Simulation summary

## TlHgF₃ in Pm-3m, cubic
PBEsol results
remark: doubtful
hole mass (harmonic mean over directions): 0.817 m_e

## CsClF₂ in R-3m, rhombohedral
SCAN results
remark: doubtful
hole mass (harmonic mean over directions): 4.149 m_e

## ZnSnS3 in R-3
PBEsol results
hole mass (harmonic mean over directions): 0.501 m_e
shear modulus (Hill average): 16.71 GPa
Young's modulus (Hill average): 43.38 GPa
elastic constant C11: 132.1 GPa
elastic constant C12: 50.36 GPa

## Li₂CdSiS₂Se₂ in Fmm2, orthorhombic
PBEsol results
remark: doubtful
hole mass (harmonic mean over directions): 0.957 m_e